Calculated properties

1. the reaction Hhfac* → hfac* + H* on Cu(111), Hhfac: hexafluoroacetylacetone (enol), hfac: hexafluoroacetylacetonate: rev-vdW-DF2 (remark: this method missed its lab check) intrinsic activation energy of the surface step, from the adsorbed reactant 0.78 eV, ETS − E(gas-phase reactant) 0.31 eV
2. bare Mo(110) surface, reaction [CH3S]* + Mo(CO)6 → [CH3S]Mo(CO)5* + CO at a full inhibitor layer of methanethiol (bound by MeSH → CH3S* + ½ H2; 7.8 per nm²), 1.54 nm² of surface per supercell: optB88-vdW//r2SCAN+rVV10 (remark: not checked against measurements; from a constrained structure, not a true saddle) TS energy relative to separated reactants 1.53 eV, reaction barrier from the adsorbed state 2.08 eV
3. 2H-MoSe2:Ta (P63/mmc, 12.5% Mo-site substitution, [Ta] = 2.0×10²¹ cm⁻³), layered crystal in bulk form, neutral dopant superlattice, r2SCAN+rVV10 cell parameters of the undoped host, SOC excluded: r2SCAN on r2SCAN+rVV10 geometries (remark: the same calculation in HSE06 missed its lab check) calculated doping-induced band gap change between the host-like band edges -0.081 eV
4. Ga4Ca in I4/mmm, r2SCAN-optimized geometry: r2SCAN + Boltzmann transport with a constant mean free path (remark: not checked against measurements) transverse Lorentz-force magnetoresistance Δρ/ρ (mean over three axes, B × MFP = 100 T nm) 4.2 %, transverse Lorentz-force magnetoresistance Δρ/ρ (mean over three axes, B × MFP = 1000 T nm) 72 %, longitudinal orbital MR ratio [ρ(B) − ρ(0)]/ρ(0) at Bℓ = 100 T nm, three-axis mean 2.5 %, longitudinal orbital MR ratio [ρ(B) − ρ(0)]/ρ(0) at Bℓ = 1000 T nm, three-axis mean 31 %
5. AlN(10-10) (clean surface), surface Al atom (bonded to 3 N, and to O of the adsorbate; level with the adsorbate-free surface's top heavy atom) beside intact adsorbed MoO2Cl2, surface concentration Γ = 1.08 nm⁻²: HSE06 ΔSCF on r2SCAN+rVV10 geometries (remark: its lab check passed, but had no case like this; partly dissociated, with a bond stretched by over 18%; at best metastable, as a reacted form is lower) aluminum 2p3/2 core-electron binding energy shift (ΔCEBE) from the same level in the substrate 0.35 eV
6. gaseous Y(EtCp), name: (ethylcyclopentadienyl)yttrium: ωB97M-V//ωB97X-D3(BJ) weight of Y-centered 4d orbitals in the relaxed anion's excess-electron orbital 67 %, weight of C-centered 2p orbitals in the relaxed anion's excess-electron orbital 15 %, fraction of the excess-electron orbital not spanned by the occupied free-atom shells at the anion equilibrium geometry 17 %, root-mean-square (RMS) radius of the orbital occupied by the extra electron in the geometry-optimized anion 1.9 Å
7. MeSH adsorbed on bare NiSi(010), in the setting Pnma, whose b is the shortest axis, undissociated, 0.89 molecules/nm²: r2SCAN+rVV10 (remark: the thin slab distorts; the surface is metastable, as it has a lower form; at best metastable, as a reacted form is lower in r2SCAN+rVV10) shortest bond length between an S atom of the adsorbate and an Ni atom of the surface 2.26 Å, largest-magnitude change in S-H bond length on adsorption (signed) 0.007 Å, largest-magnitude change in S-C bond length on adsorption (signed) 0.003 Å, largest-magnitude change in C-H bond length on adsorption (signed) 0.002 Å
8. amorphous In2O3 (a-In2O3), H atom (neighbours In at 1.80 Å (which has 4 O); nearest O at 2.85 and 2.94 Å) at an O vacancy holding one H (charge 0; as H on metal; the missing O was bonded to 3 In; nearest metals In at 2.1 Å, In at 2.5 Å, In at 2.5 Å, In at 3.3 Å and In at 3.6 Å): HSE06 on r2SCAN geometries (remark: not checked against measurements; a learned potential made the glass; it may ionize in a larger cell; this form is never the stable one in HSE06) one-third of the trace of the ¹H hyperfine tensor 27.8 MHz, ¹H HFCC (smallest-magnitude principal component) 22.8 MHz, principal hyperfine parameter Aii of ¹H (second largest in magnitude) 23.1 MHz, principal hyperfine parameter Aii of ¹H (largest in magnitude) 37.7 MHz
9. a-InGaO (In:Ga = 1:2), Ga atom (neighbours O at 1.81, 1.84, 1.93 and 2.15 Å; H at 1.72 Å; nearest metal Ga at 2.80 Å; 1.72 Å from the defect) at an O vacancy holding two H (charge +2; as one H on metal and a hydroxyl; the missing O was bonded to 4 Ga; nearest metals Ga at 1.8 Å, Ga at 2.0 Å, Ga at 2.2 Å, Ga at 2.2 Å and Ga at 3.3 Å): LAK on r2SCAN geometries (remark: such values missed their lab check; a learned potential made the glass) C_Q(⁷¹Ga) -26.0 MHz, electric-field-gradient (EFG) asymmetry η 0.53
10. polar orthorhombic Hf0.5Zr0.5O2 (space group 29) with a cation-site Ge fraction of 6.25%, (001) epitaxial film, 0% biaxial strain, alloy modeled by one Hf15Zr15Ge2O64 SQS: r2SCAN+rVV10 mass density 8.093 g/cm3, effective polar-mode frequency 297 1/cm
11. anatase TiO2 in I4_1/amd, Na replacing Ti: HSE06 (remark: the host's gap is unsure) (3+/2+) CTL above the VBM 1.17 eV, (3+/2+) CTL below the CBM 2.52 eV, (2+/0) CTL above the VBM 1.35 eV, (2+/0) CTL below the CBM 2.33 eV
12. the second intermediate in the aqueous cleavage of the Ge-Ge bond of GeHF2-GeH3 (a cluster model of germanium) by HF2⁻, 3 further explicit waters, etchant at 1 mol/L, associative path; at this point: adduct: B3LYP-D4/C-PCM internuclear distance of the scissile Ge–Ge bond to the leaving group 2.446 Å